DFT results

Q: What does r2SCAN give for CaAg5In2 in Immm?
A: The CIE 1976 lightness is 90, the color coordinate a* is -1, the b* value is 12 and the CIELAB chroma is 12.

Task: estimate the r2SCAN result for Li₂Mg₂RhPdZn₂ in P4̄m2, no. 115.
Answer: CIE 1976 lightness 85, color coordinate a* 3, b* value 7 and CIELAB chroma 7